DFT results

1. LaOs₂Si₂ (I4/mmm, #139): r²SCAN energy of formation -0.76 eV/atom
2. LiMnSb (P4/nmm, #129): r2SCAN+rVV10 density 4.94 g/cm³, energy above competing phases -63 meV/atom, cohesive energy 3.12 eV/atom
3. MgGeTeO6 (P312): GGA-PBE density 5.23 g/cm³, cohesive energy 4.51 eV/atom
4. Rb2PtBr5 (I4/mmm): r2SCAN+rVV10 volume 34.5 Å³/atom